DFT results

Formula & Case & Theory & Remark & Thermodynamically stable charge state for all Fermi levels in the Si$_{0.5}$Ge$_{0.5}$ gap [e] \\
\hline
O vacancy near the interface of SiO$_2$ on Si$_{0.5}$Ge$_{0.5}$(001) strained to Si & 5.6 Å deep in the a-SiO$_2$ layer measured from interface 1, bonded to 2 Si & r2SCAN meta-GGA & one site in one model; shallow levels aren't counted & 0.00 \\
a Si dangling bond (backed by two Si and one Ge) with added OH near the interface of HfO2/SiO2 on Si0.5Ge0.5(001) strained to Si & 0.6 Å into the Si0.5Ge0.5 from interface 1, the upper (001) face of Si0.5Ge0.5 against SiO2 & r2SCAN meta-GGA & one site in one model; shallow levels aren't counted; a lower structure may be missing; its depth differs with its charge & 0.00 \\